Q: What does HSE06 hybrid DFT give for rock-salt SSr (Fm-3m)?
A: The computed smallest valence-to-conduction band gap at the same k-point is 3.998 eV.
Experimentally, it has a smallest direct gap of 4.83 eV (NaCl type, single crystal, 2 K, direct gap at X point).

Task: estimate the HSE06 hybrid DFT result for Ir2ZnAl (Fm-3m) (remark: doubtful).
Answer: average DOS within approximately ±0.4 eV of the Fermi level 0.159 states/eV per atom

Q: What does DFT (PBEsol) give for ordered Hg0.25Zn0.75S (R3m)?
A: The elastic stiffness constant C13 is 48.28 GPa, the elastic stiffness constant C33 is 135.9 GPa, the elastic stiffness constant C44 is 24.67 GPa, the VRH Poisson's ratio is 0.330, the longitudinal sound speed in the polycrystalline material is 4.556 km s⁻¹ and the polycrystalline shear wave velocity is 2.295 km s⁻¹.

Task: estimate the DFT (PBEsol) result for Al5AsGaN5 (P1) (+2.4% (001) biaxial strain, out-of-plane dimension fixed).
Answer: conduction-band effective mass 0.21 m_0

Task: estimate the PET-OMAD-S+D3(BJ) (machine-learned potential) result for ZrTiSnS6 (R-3) (R-3 order with 100% unlike pairs) (remark: doubtful: it relaxed to a cell whose proportions differ from the given one's by over 8%).
Answer: bulk elastic modulus 48 GPa

Task: estimate the HSE06 hybrid DFT result for PtZn (Pmmn).
Answer: average DOS within approximately ±0.2 eV of the Fermi level 0.264 states/eV per atom, average Fermi velocity 9.871 10⁵ m/s, Hill shear modulus 51.84 GPa, VRH Young's modulus 140.9 GPa, VRH Poisson's ratio 0.359 and longitudinal sound speed in the polycrystalline material 3.999 km s⁻¹

Task: estimate the mBEEF result for I6MnRu (C2/m) (remark: doubtful: it includes the strain energy of another functional's geometry).
Answer: enthalpy of formation -0.34 eV atom⁻¹

Task: estimate the r²SCAN+D3(BJ) result for InSSe (C2/m).
Answer: computed Eg 0.91 eV

Task: estimate the r2SCAN meta-GGA result for TiW2Mo4Al (R-3m) (R-3m order with 50% unlike pairs).
Answer: V/N 15.6 Å3/atom

Task: estimate the HSE06 hybrid DFT result for Ca2Ga3LaPdPt2 (Amm2) (at p = 6 GPa).
Answer: average DOS within approximately ±0.2 eV of the Fermi level 0.429 states/eV per atom

Q: What does DFT (PBEsol) give for BaLi2O4Si (I-42m) (+2% (100) biaxial strain, out-of-plane dimension fixed)?
A: The conduction-band effective mass is 0.49 m_0.

Task: estimate the optPBE-vdW result for CoCuMgZn (Pmmm) (lattice fixed to that of MgRhCuZn).
Answer: computed Eg 0.00 eV

Task: estimate the OFR2 result for Ba2CoNPt (P4/mmm) (at p = 6 GPa).
Answer: average DOS within approximately ±0.4 eV of the Fermi level 0.347 states/eV per atom and highest spin moment of any atom 0.938 μB

Q: What does BLYP give for Al2Fe3Ti (P4/mmm)?
A: The total magnetic moment per atom is 0.21 μB per atom.

Q: What does DFT (PBEsol) give for Co2Ni3Pd2 (C2/m)?
A: The average DOS within approximately ±0.2 eV of the Fermi level is 1.058 states/eV per atom, the spin polarization near the Fermi level is -74.78 % and the highest spin moment of any atom is 1.824 μB.

Q: What does OFR2 give for IrTa (Cmcm)?
A: The average DOS within approximately ±0.2 eV of the Fermi level is 0.581 states/eV per atom and the average Fermi velocity is 3.879 10⁵ m/s.

Task: estimate the r2SCAN meta-GGA result for Li7Pt2 (P-31m).
Answer: average DOS within approximately ±0.2 eV of the Fermi level 0.428 states/eV per atom, elastic stiffness constant C11 55.58 GPa, elastic stiffness constant C12 44.49 GPa, elastic stiffness constant C13 14.62 GPa, elastic stiffness constant C33 73.23 GPa and elastic stiffness constant C44 5.22 GPa

Task: estimate the rev-vdW-DF2 result for ordered BaTe0.5Se0.5S (Pm).
Answer: V/N 31.4 Å3/atom

Q: What does r²SCAN+D3(BJ) give for C10H10Br2N2 (P-1) (at p = 1 GPa)?
A: The conduction-band effective mass is 1.81 m_0.

Q: What does r2SCAN meta-GGA give for IrLa4O7 (C2/m) (at p = 8 GPa)?
A: The V/N is 14.6 Å3/atom.

Q: What does HSEsol give for K2SnBr6 (I4/m)?
A: The computed smallest valence-to-conduction band gap at the same k-point is 2.787 eV and the median photon energy of the optical transitions is 8.999 eV.

Task: estimate the r2SCAN meta-GGA result for C3GeSi3 (R3m) (at p = 2.5 GPa).
Answer: volume change -1.980 %

Q: What does r2SCAN meta-GGA give for Ag3Mn3VS8 (R-3m) (+1.5% biaxial strain in the (0001) plane)?
A: The total magnetic moment per atom is 0.87 μB per atom.

Task: estimate the Tersoff (force field) result for Si (Ia-3).
Answer: lowest zone-center optical phonon frequency (negative if imaginary) 178.4 cm-1